Simulation summary

a-In–Ga–Zn–O with cation ratio In:Ga:Zn = 1:2:1, O atom (bonded to 1 In and 2 Ga; 2.99 Å from the defect) at an O vacancy (charge 0; the missing O was bonded to 3 In and 1 Ga; nearest metals In at 1.3 Å, Ga at 2.0 Å, In at 2.4 Å, In at 2.5 Å and Zn at 3.1 Å) | LAK on r2SCAN geometries (remark: such values missed their lab check; a learned potential made the glass) | quadrupole coupling C_Q of ¹⁷O: 5.32 MHz
dissociation of adsorbed BH2OC(CH3)(CHC(CH3)(O)) into adsorbed BHOC(CH3)(CHC(CH3)(O)) and an adsorbed H atom on the (111) surface of Ni | harmonic transition-state theory on RPBE//rev-vdW-DF2 | log10 of the backward rate constant in s⁻¹ (300 °C, per site at unit coverages): 8.1 | log10 of the reaction probability per collision from the gas (300 °C): -11.8
molybdenite (MoS2) (space group P6_3/mmc), O interstitial (O_i) | r2SCAN+rVV10 with HSE06 band edges (remark: a further charge may be stable; a lower state may be missing) | only stable charge: 0.00 e
interstitial hydrogen just below the silicon-terminated (011) surface of IrSi, axes b < a < c, 1.3 H atoms/nm², most stable site up to 2.15 Å deep | rev-vdW-DF2 | height of H above the clean surface's top atoms: -2.51 Å | distance from H to the nearest Ir: 1.85 Å | distance from H to the nearest Si: 2.28 Å | Bader charge of H: -0.03 e
Ruddlesden-Popper phase Sr4Ti3O10, (001) film at -3% biaxial strain, space group Cmce, the ideal Ruddlesden-Popper cell's axes a ≤ b | PBEsol on r2SCAN+rVV10 geometries (remark: not checked against measurements; the Ruddlesden-Popper cell can't hold tilts that may lower it) | mean Born effective charge of O along a: -3.19 e | mean Born effective charge of O along b: -3.19 e | mean Born effective charge of O along c: -2.80 e
Mo/Mo via interface, bcc (110) on both sides, with 3.6 Si atoms/nm² at the interface, bottom-to-top order, close-packed directions parallel | r2SCAN meta-GGA (remark: this method missed its lab check; an idealized interface; the parted faces rebuild) | work of separation (at the weakest cut): 5.44 J/m²
gas-phase dissociation Rh(Me-amd)(C2H4)2⁻ → Rh(Me-amd)(C2H4)⁻ + C2H4, Me-amd: N,N'-dimethylacetamidinato | ωB97M-V//ωB97X-D3(BJ) (remark: not checked against measurements) | dissociation energy at 0 K: 0.89 eV
wurtzite GaN, H interstitial (H_i), 1×10²⁰ cm⁻³ of defects in the -1 charge state, neglecting phonon-carrier scattering | PBEsol (partly with r2SCAN force constants) + T-matrix and Boltzmann transport (remark: the same calculation in r2SCAN missed its lab check on dopants that give free carriers; the defect's scattering is probably a little low) | mean phonon-defect scattering rate from the force-constant change alone (1 THz): 0.069 ns⁻¹ | mean phonon-defect scattering rate from the force-constant change alone (1.5 THz): 0.35 ns⁻¹ | mean phonon-defect scattering rate from the force-constant change alone (2 THz): 1.1 ns⁻¹ | mean phonon-defect scattering rate from the force-constant change alone (3 THz): 8.8 ns⁻¹ | mean phonon-defect scattering rate from the force-constant change alone (4 THz): 52 ns⁻¹ | mean phonon-defect scattering rate from the force-constant change alone (6 THz): 25 ns⁻¹
amorphous Ga-Zn oxide (Ga:Zn = 1:2), O atom (bonded to 2 Ga and 1 Zn; 3.49 Å from the defect) at an O vacancy (charge +2; the missing O was bonded to 1 Ga and 2 Zn; nearest metals Zn at 2.1 Å, Ga at 2.5 Å, Zn at 2.5 Å, Ga at 2.6 Å and Ga at 3.7 Å) | HSE06 on r2SCAN geometries (remark: such values missed their lab check; a learned potential made the glass) | quadrupole coupling C_Q of ¹⁷O: 4.82 MHz
gas-phase reaction HfBr4 + H2S → HfBr3(SH) + HBr | transition-state theory on r2SCAN-D4//PBE0-D3(BJ) (remark: not checked against measurements; the saddle lies below the separated products; the barrier from the reactants' complex may be much higher) | log10 of the rate per molecule in s⁻¹ under 100 Pa of the co-reactant (200 °C): -3.3 | log10 of the rate per molecule in s⁻¹ under 100 Pa of the co-reactant (300 °C): -2.1 | log10 of the rate per molecule in s⁻¹ under 100 Pa of the co-reactant (400 °C): -1.3
non-crystalline InGaZnO4, In atom (neighbours O at 2.13, 2.17, 2.18, 2.25, 2.32 and 2.50 Å; nearest metal Zn at 3.06 Å; 4.35 Å from the defect) at an O vacancy (charge +1; the missing O was bonded to 1 In, 1 Ga and 2 Zn; nearest metals Zn at 1.6 Å, Ga at 1.9 Å, Zn at 2.3 Å, In at 3.0 Å and Ga at 3.2 Å) | LAK on r2SCAN geometries (remark: not checked against measurements; a learned potential made the glass; the structure isn't a minimum in HSE06; the isotropic part lacks core polarization; this form is never the stable one in HSE06) | isotropic ¹¹⁵In hyperfine coupling: 49.7 MHz | principal ¹¹⁵In hyperfine value (smallest in size): 49.2 MHz | principal ¹¹⁵In hyperfine value (middle in size): 49.4 MHz | principal ¹¹⁵In hyperfine value (largest in size): 50.6 MHz
Si(100)-(2×1), with one Cl on each dimer atom, etch step (*Si)2(*SiCl)SiCl + HCl(g) → (*Si)2SiCl2 + *SiHCl (HCl breaking the Si-Si dimer bond; biaxially strained by -2%), 1.14 nm² cell | HSE06-D3(BJ)//r2SCAN+rVV10 (remark: its k-points omit Γ, so the gap may be too wide) | theoretical gap of the thin slab with its surface states (before the step): 1.89 eV | highest occupied level of the slab (before the step, relative to vacuum): -6.31 eV | lowest unoccupied level of the slab (before the step, relative to vacuum): -4.42 eV | theoretical gap of the thin slab with its surface states (at the transition state): 1.81 eV | theoretical gap of the thin slab with its surface states (with the products adsorbed): 1.87 eV
F-terminated amorphous HfO2 (6.7 F nm⁻²), reaction F* + aniline → NHPh* + HF, 1.19 nm² supercell | rev-vdW-DF2//r2SCAN+rVV10 (remark: r2SCAN+rVV10 missed its lab check on barriers; one patch of a glass that a learned potential made; the slab has a lower form) | transition-state energy (relative to the separated reactants): 0.83 eV
SiO2 (amorphous, dried, strained exposed Si, 1.4 free OH/nm²), reaction AsH3 → AsH2* + H* (opening one of the surface's Si-O bonds), A = 1.45 nm², P = 10 Pa | transition-state theory on rev-vdW-DF2//r2SCAN+rVV10 (remark: this method missed its lab check on sticking probabilities; one patch of a glass that a learned potential made; the slab has a lower form; with estimated vibrations) | log10 of the rate constant of the reaction from the adsorbed state in s⁻¹ (250 °C): 0.9
*C2H5 → *CH3 + *CH2 on the Si-terminated (111) facet of C54-TiSi2 | harmonic transition-state theory on r2SCAN+rVV10//rev-vdW-DF2 (remark: the same calculation in rev-vdW-DF2 missed its lab check on barriers) | log10 of the forward rate constant in s⁻¹ (200 °C): -7.5 | log10 of the forward rate constant in s⁻¹ (300 °C): -3.8 | log10 of the forward rate constant in s⁻¹ (400 °C): -1.2 | log10 of the backward rate constant in s⁻¹ (300 °C, per site at unit coverages): -1.8
gas-phase reaction e + MoCl(CO)2 → Mo(CO)2 + Cl⁺ + 2e | CCSD(T)//ωB97X-D3(BJ) (remark: not checked against measurements; a ground state's spin is unsure) | thermochemical threshold energy at 0 K: 17.20 eV
the gas-phase dissociative ionization e⁻ + TiCl2(OMe)2 → TiCl2(OMe) + OCH3⁺ (rearranged) + 2 e⁻ | r2SCAN-D4//ωB97X-D3(BJ) (remark: not checked against measurements) | thermochemical threshold energy at 0 K: 11.55 eV
reaction Ta(NH3)Cl2* → Ta(NH3)Cl* + Cl* on ε-TaN(10-11) | non-spin-polarized r2SCAN+rVV10//rev-vdW-DF2 (remark: the same calculation in rev-vdW-DF2 missed its lab check; these minima needn't be the lowest) | forward barrier from the local minimum just before the transition state: 0.065 eV | reverse barrier from the local minimum just after the transition state: 0.582 eV
a-In–Ga–Zn–O with cation ratio In:Ga:Zn = 2:2:1, O atom (bonded to 2 Ga and 1 Zn at 1.83 to 1.90 Å), defect-free, melt-quenched sample 5 | HSE06 on r2SCAN geometries (remark: such values missed their lab check; a learned potential made the glass) | quadrupole coupling C_Q of ¹⁷O: 6.02 MHz
Cu (space group Fm-3m), free-standing 0.76 nm thick (110) film, slab of 6 atomic layers, ordered F adlayer (5.5 atoms/nm²) on the top surface | PBEsol on rescaled r2SCAN geometries (remark: not checked against measurements) | adsorption energy per F atom (against ½ F2, negative if bound, without zero-point energy): -3.17 eV
isolated neutral Co–Bi atom pair, lowest-lying state found, unrestricted orbitals | scalar-relativistic r2SCAN (remark: spin-contaminated, so the true ground state's may differ) | net number of unpaired spins (1.8 Å apart): 2 | net number of unpaired spins (2 Å apart): 2
amorphous In-Ga-Zn oxide (In:Ga:Zn = 1:3:6), O atom (bonded to 1 Ga and 2 Zn; to 2 Ga and 2 Zn without the defect; 3.97 Å from the defect) at an O vacancy (charge +2; the missing O was bonded to 1 Ga and 3 Zn; nearest metals Zn at 2.1 Å, Zn at 2.4 Å, Ga at 2.5 Å, Ga at 2.9 Å and Zn at 3.2 Å) | r2SCAN meta-GGA (remark: such values missed their lab check; a learned potential made the glass; the structure isn't a minimum in HSE06; includes a lasting rearrangement of the glass) | quadrupole coupling C_Q of ¹⁷O: 4.11 MHz | field-gradient asymmetry η: 0.66
argutite (GeO2), O-site N (NO), charge +2, spin 1/2, about C1 symmetry, nucleus: O with 1 N at 1.41 Å and 3 Ge at 1.98 to 2.18 Å, 1.41 Å from the atom with the most spin | r2SCAN on HSE06 geometries (remark: this charge is never the stable one; in a test radical the isotropic part was over 25% off the all-electron value) | isotropic ¹⁷O hyperfine coupling a: -15.7 MHz | axial ¹⁷O hyperfine coupling b (A∥ = a + 2b): -12.3 MHz
TiN (titanium nitride) (space group Fm-3m), Cl trapped at a vacancy of N | r2SCAN+rVV10 on rescaled r2SCAN geometries (remark: not checked against measurements; the small cell strains the interstitial, raising its energy) | log10 of the vacancies per host atom needed to trap half of the Cl (100 °C): -95.7 | log10 of the vacancies per host atom needed to trap half of the Cl (400 °C): -52.7 | log10 of the vacancies per host atom needed to trap half of the Cl (800 °C): -32.7
borophosphosilicate glass with three B and two P to 14 Si (modelled as Si28B6P4O75), reaction Si-O + H2O → Si-OH + H-O of one molecule with one Si-O bond, at one 1.65 Å bond picked for a low product, with the attacked Si bonded to 4 O, and the leaving O to 1 P and 1 Si at an angle of 137° to the bond, at the transition state | r2SCAN+rVV10 (remark: the glass is a bond-switching model) | distance from the attacked Si to the leaving O: 2.26 Å | distance from the attacked Si to the molecule's O: 1.71 Å | distance from the molecule's O to the transferred H: 1.01 Å | distance from the leaving O to the transferred H: 1.53 Å
initially bare GaAs(110), after adsorbing 2.2 HF per nm², 1.35 nm² cell | RPBE//r2SCAN+rVV10 (remark: r2SCAN+rVV10 missed its lab check on level shifts) | shift of the vacuum level from the unmodified surface (against the potential deep in the slab): 0.60 eV
gaseous NiCl(NH2)⁺, cation of: amidochloronickel | ωB97M-V//ωB97X-D3(BJ) (remark: a ground state's spin is unsure; spin-contaminated) | ground-state spin multiplicity: 2
gaseous Mn(OH)(CO)3, name: tricarbonyl(hydroxo)manganese | ωB97M-V without VV10//ωB97X-D3(BJ) (remark: not checked against measurements) | mean static electronic polarizability: 11.6 Å³
gas-phase reaction Ti(vinyl)(OMe)3 → TiH(OMe)3 + C2H2 | transition-state theory on ωB97M(2)//PBE0-D3(BJ) (remark: not checked against measurements) | log10 of the high-pressure rate constant in s⁻¹ (200 °C): -9.4 | log10 of the high-pressure rate constant in s⁻¹ (300 °C): -5.4 | log10 of the high-pressure rate constant in s⁻¹ (400 °C): -2.5
electron-induced heterolytic cleavage CH3I → CH2I⁺ + H⁻ in the gas phase | PBE0-D3(BJ)//ωB97X-D3(BJ) (remark: not checked against measurements) | thermochemical threshold energy at 0 K: 12.02 eV
interstitial H near the SiO2/Si0.75Ge0.25(001) interface, with the Si0.75Ge0.25 strained to Si, 5.4 Å into the amorphous SiO2 from interface 1, bonded to 1 O at charge +1, bonded to 1 Si at charge -1, Fermi level at the VBM of Si0.75Ge0.25, against H2 molecules | HSE06 hybrid DFT (remark: one site in one model; its depth differs with its charge; not checked against measurements) | formation energy (charge -1): 2.51 eV
interstitial O in amorphous In-Ga oxide (In:Ga = 3:1), mean over sites | HSE06 hybrid DFT (remark: a learned potential made the glass; not checked against measurements, and a related check on crystals missed) | transition level above valence band (0/-2): 1.67 eV